Calculated properties

When Ta4AlC3 (P63/mmc) is measured, a = 3.1, c = 24.1 Å (α) and the density is 13.2 g/cm³ (β, 413 MAX phase). When Ta4AlC3 (space group P63/mmc) is calculated with r²SCAN, the a-axis lattice constant is 3.125 angstrom, the lattice constant c is 24.15 angstrom, the calculated density is 12.79 g/cc, the mean nearest-neighbour (NN) spacing is 2.275 angstrom, the shortest Ta–neighbor distance in the first coordination shell is 2.167 angstrom and the longest Ta bond length in the first coordination shell is 2.244 angstrom.